First-principles data

1. reaction Ir(Cp)* + O* → Ir(cyclo[CCHCHCHCH])* + OH* on Ir(100): RPBE//rev-vdW-DF2 (remark: this method puts whole depositions too far uphill; an adsorbate's ring lies on the surface, and has nearly left its metal) energy of reaction with all species adsorbed separately 0.85 eV
2. the reaction cyclo[C(CHO)CHCHCHCH]* → cyclo[C(CO)CHCHCHCH]* + H* on Rh(100): optB88-vdW//rev-vdW-DF2 (remark: not checked against measurements) energy of reaction with all species adsorbed separately 0.09 eV
3. the reaction Cu(P(CH3)3)(acac)* → Cu(CH3C(O)CHC(CH2)O)(P(CH3)3)* + H* on Al/Cu-terminated η2-CuAl(001) (axes b < c < a), acac: acetylacetonate: rev-vdW-DF2 (remark: this method puts whole depositions too far uphill; a bond is so stretched that an adsorbate may be little more than its pieces) energy of reaction with all species adsorbed separately -0.70 eV
4. dissociation of adsorbed Si2H6 into 2 adsorbed SiH3 on Mo(321) at an I precoverage of 6.3 nm⁻², A = 1.11 nm²: rev-vdW-DF2 (remark: not checked against measurements; the layer rearranges into a higher form than its reference, and a lower one may exist; an adsorbate has partly split; an adsorbed state may be short-lived; it may split as it lands) energy of reaction with all species adsorbed separately -1.69 eV